DFT results

## wurtzite GaN (space group P6₃mc), interstitial hydrogen, spin-1/2 defect with charge 0 in a roughly C_3v configuration
r2SCAN on HSE06 geometries results
remark: this charge is never the stable one
net spin on all the Ga atoms: 0.05 electrons
net spin on all the H atoms: 0.55 electrons
net spin on all the N atoms: 0.39 electrons